Y2Mg3In3 in Pmmm; r2SCAN meta-GGA; NN Y–In separation: 3.19 angstrom; nearest-neighbour Mg–Mg distance: 3.21 angstrom; NN Mg–In separation: 3.22 angstrom
Sr3Au3In8 in Immm; r2SCAN meta-GGA; NN Au–In separation: 2.77 angstrom; NN Sr–Au separation: 3.27 angstrom; NN Sr–In separation: 3.47 angstrom
NiCoS4 in P2/m; r2SCAN+rVV10; NN Co–S separation: 2.22 angstrom; NN Ni–S separation: 2.24 angstrom
PbCu4(AsO4)3 in P-1; r2SCAN meta-GGA; NN As–O separation: 1.68 angstrom; NN Cu–O separation: 1.87 angstrom; NN Pb–O separation: 2.50 angstrom
double perovskite calcium orthotellurate; r2SCAN meta-GGA; NN Te–O separation: 1.92 angstrom; NN Ca–O separation: 2.26 angstrom
SrVCoAs2 in I-4m2; r2SCAN meta-GGA; NN Co–As separation: 2.44 angstrom; NN V–As separation: 2.44 angstrom; NN Sr–As separation: 3.30 angstrom
Tl2SrGeI6 in R3; r2SCAN+rVV10; NN Ge–I separation: 2.99 angstrom; NN Sr–I separation: 3.22 angstrom; NN Tl–I separation: 3.45 angstrom
Ba2Ca2Bi2S in I4/mmm; r2SCAN+rVV10; NN Ca–S separation: 2.63 angstrom; NN Ba–S separation: 3.14 angstrom; NN Ca–Bi separation: 3.50 angstrom
Li4Cd2Sn in R-3m; r2SCAN meta-GGA; nearest-neighbour Li–Li distance: 2.82 angstrom; NN Li–Cd separation: 2.85 angstrom; NN Cd–Sn separation: 2.89 angstrom
SrMg7Zn5 in Imm2; r2SCAN meta-GGA; nearest-neighbour Zn–Zn distance: 2.72 angstrom; NN Mg–Zn separation: 2.80 angstrom; nearest-neighbour Mg–Mg distance: 2.90 angstrom; NN Sr–Mg separation: 3.35 angstrom
CsAlP2Se4S3 in C2; r2SCAN+rVV10; NN P–S separation: 2.03 angstrom; NN P–Se separation: 2.18 angstrom; NN Al–S separation: 2.40 angstrom; NN Cs–S separation: 3.47 angstrom
Sc4Ir7Si6 in Im-3m; r2SCAN meta-GGA; NN Ir–Si separation: 2.48 angstrom; NN Sc–Ir separation: 2.84 angstrom